Calculated properties

Compound	Space group	Case	Functional	Density of states N(E) averaged over approximately EF ± 0.2 eV [states/eV per atom]
B1 Se2 Ta2	R-3m	-	rev-vdW-DF2	0.338
C1 Hf2 Pb1(11-20) slab	P6_3/mmc	5.0 Å thick film	r²SCAN	0.595
Cs1 F6 Pt1	-	film, in (11-20) orientation,, film thickness ~8 Å, plane indexed on the ordered lattice	HSE	0.585
Ag1 F6 Ga1 Rb1(100) slab	C2	8.6 Å thick film	HSE	0.537
Ga2 Pd1 Pt1 Zr2(11-20) slab	P-6m2	6.7 Å thick film	r²SCAN+SOC	0.798
Sc3Ru2Al	P4/mmm	(110) surface, 6.9 Å film	HSE	0.543
C1 N3 Ti3 V1(11-20) slab	R3m	4.4 Å thick film	r²SCAN+D3(BJ)	0.510
Co2 Ga2 Y1(100) slab	I4/mmm	6.0 Å thick film	HSE	0.646